| formula | space group | functional | electron band mass [m_0] |
|---|---|---|---|
| Y2Cr3O12 | P-1 | r²SCAN | 5.20 |